SnPb3O4, two-dimensional crystal
functional: DFT-PBEsol
remark: doubtful
ionization energy: 5.03 eV